Computed values

Crystal  Symmetry  Case  measured  Method  Remark  Result
rhombohedral NaAgCaPbCl$_6$  R3  -  -  DD-r2SCANH  -  theoretical E$_{gap}$ 6.49 eV
hexagonal LaCu  P6$_3$/mmc  on the lattice of LaIr  -  DFT (PBEsol)  -  ρλ along the c-axis 15.18 10⁻¹⁶ Ω m²
tetragonal NaCdPO$_4$  I$\bar{4}$  -  -  WC  -  ΔH$_f$ -1.98 eV/atom
orthorhombic PtSbTe  Pmn2$_1$  -  -  DFT (r2SCAN)  -  a-axis length 4.179 angstrom; lattice constant b 5.479 angstrom; c 6.575 angstrom; D$_{calc}$ 9.805 g cm⁻³; average nearest-neighbor distance 2.699 angstrom
KYS2  P-3m1  -  -  RPA@r2SCAN  -  ΔH$_f$ -2.22 eV/atom
MgCdZnO3  Imm2  -  -  DFT (r2SCAN)  -  a-axis length 3.322 angstrom; lattice constant b 3.332 angstrom; c 14.26 angstrom; D$_{calc}$ 5.261 g cm⁻³; average nearest-neighbor distance 2.013 angstrom
rhombohedral MgSiO$_3$  R32  -  MgSiO3 (enstatite, Pbca): formation enthalpy = -1547.8 kJ/mol (298 K)  PBEsol+D3(BJ)  doubtful: it includes the strain energy of another functional's geometry  ΔH$_f$ -2.84 eV/atom
Ti6TaMoGe4  C2/m  -  -  HSE12s  -  electronic DOS in a window of about ±0.4 eV centered on the Fermi energy 0.588 states/eV per atom
rhombohedral Sc$_3$Y$_2$Al$_2$N$_7$  R$\bar{3}$m  -  -  PET-OMat-S (machine-learned potential)  -  G$_{VRH}$ 114.0 GPa; Hill-averaged Young's modulus 284.5 GPa; elastic stiffness constant C$_{11}$ 354.2 GPa; elastic stiffness constant C$_{12}$ 121.5 GPa; elastic stiffness constant C$_{13}$ 82.29 GPa; elastic stiffness constant C$_{33}$ 407.5 GPa
tetragonal Ti$_5$Mo  P4/mmm  -  -  hybrid DFT (HSE06)  -  electronic DOS in a window of about ±0.2 eV centered on the Fermi energy 1.251 states/eV per atom
TaNb2P5  Cmc21  -  -  DFT (PBEsol)  -  electronic DOS in a window of about ±0.4 eV centered on the Fermi energy 0.449 states/eV per atom
tetragonal Ti$_2$Ag  I4/mmm  -1% uniaxial strain along [100]  -  MACE-MPA-0 (machine-learned potential)  -  lowest optical-branch frequency at the BZ center (negative for an imaginary mode) 111.9 cm⁻¹
tetragonal PtAu$_3$  P4/mmm  -  -  DFT (r2SCAN)  -  volume per atom 16.9 Å³/atom
cubic KTl$_2$AlF$_6$  Fm$\bar{3}$m  -  -  BLYP  doubtful: the cell is unstable against strain in DFT  longitudinal wave speed c$_L$ in a polycrystal 3.088 km s⁻¹; transverse elastic wave velocity in the polycrystal 1.358 km s⁻¹; Debye temperature from elastic constants 174.8 K
rhombohedral SrPb$_3$S$_4$  R$\bar{3}$m  +1% uniaxial strain along [1-100]  -  r2SCAN+rVV10  -  volume per atom 26.7 Å³/atom
tetragonal Ag$_2$AuIn  P4/mmm  -  -  DFT (r2SCAN)  -  volume per atom 18.4 Å³/atom